Calculated properties

According to optB88-vdW, Zr4Ga2CN [P-3m1] (remark: doubtful: it includes the strain energy of another functional's geometry) has a formation energy of -1.08 eV per atom.
According to HSE06, Ti2NAs [#160] has a volume of 12.6 Å³ per atom.
According to r2SCAN, TiZn2Sn [#123] has a resistivity from phonons at 300 K (in the basal plane) of 9.392 μΩ cm, a resistivity from phonons at 300 K (along c) of 10.67 μΩ cm, an electron-phonon coupling constant λ of 0.174 and an electrons' mean free path at 300 K of 16.79 nm.
According to HSE06+BSE, yavapaiite-type SrGeP2O8 [#12] (uniaxial strain ε = -1% along [010]) has a binding energy of the lowest direct exciton of 1.212 eV and a refractive index at 589 nm with excitons of 1.743.
At the GLLB-SC level, TiSi3C4 [P-4m2] (remark: doubtful) shows an electron effective mass of 0.40 electron masses.
According to CHGNet 0.3.0+D3(BJ) (machine-learned potential), cubic CaSiO3 perovskite ((110) plane strained biaxially by +4.5%, remaining dimensions unchanged) has a lowest optical phonon at the zone centre (negative if imaginary) of -72.38 cm⁻¹.
At the TM level, BaSrW2O8 [#82] shows a hole mass (harmonic mean over directions) of 2.619 m_e and an energy of mixing from BaWO4 and SrWO4 in the I41/a structure of 8.932 meV/atom.
At the BEEF-vdW level, VAl [#8] shows a density of states within about 0.2 eV of the Fermi level of 0.812 states/eV per atom.